Task: estimate the r²SCAN with HSE06 band edges result for a substitutional Er impurity at the Ca site (Er_Ca) in Ca2PtSnO6 [P21/c] (remark: further charges may be stable; 4f levels left out).
Answer: transition level ε(0/+) measured from the VBM 2.21 eV and transition level ε(0/+) measured down from the CBM 0.55 eV

Q: What does r²SCAN with HSE06 band edges give for a substitutional Cl impurity at the O site (Cl_O) in CuNbO3 [C2/m] (Wyckoff site 4i, x = 0.32, y = 0, z = 0.98) (remark: further charges may be stable)?
A: The unpaired-spin count for q = +1 is 0.00 and the unpaired-spin count for q = 0 is 1.

Task: estimate the HSE06 result for Ce on a lattice site (Ce_C) in C [Fd-3m].
Answer: emission linewidth at 300 K for electron capture by the +1 charge state 0.45 eV

Task: estimate the r2SCAN result for the Ba2V2O7(110) surface [C2/m] (terminated by O over O and Ba).
Answer: surface energy per unit area 0.51 J/m2